First-principles data

With DFT-HSE06, we obtain for an O self-interstitial (Oᵢ) in monoclinic zirconium dioxide (charge +1, spin 1/2, about C1 symmetry, nucleus: Zr with 8 O at 2.10 to 2.30 Å, 2.19 Å from the atom with the most spin) (remark: this charge is never the stable one; the sign means little, as η is near 1) an e²qQ/h (⁹¹Zr) of 33.2 MHz and a quadrupole asymmetry parameter of 0.91.

With DFT-HSE06, we obtain for a substitutional La impurity at the Hf site (La_Hf) in monoclinic ordered Hf₀.₅Zr₀.₅O₂ in Pc (polar orthorhombic phase, Hf and Zr in alternate (001) planes, charge +2, spin 3/2, about C1 symmetry, nucleus: Zr with 7 O at 2.03 to 2.28 Å, 7.65 Å from the atom with the most spin) (remark: a lower, rearranged state exists; the defect's images may have set the spin's place) an e²qQ/h (⁹¹Zr) of 23.4 MHz, a quadrupole asymmetry parameter of 0.63, a Voronoi spin population of the atom of 0.008 electrons, a N_s↑ − N_s↓ in the atom's PAW sphere of 0.002 electrons, a p-orbital spin population in the atom's PAW sphere of 0.003 electrons and a d-orbital spin population in the atom's PAW sphere of 0.002 electrons.